Cd4Pd2GaAl (space group P-6m2), -1.2% biaxial strain in the (0001) plane by r2SCAN-L (remark: doubtful) -> energy relative to the unstrained cell 3.654 meV/atom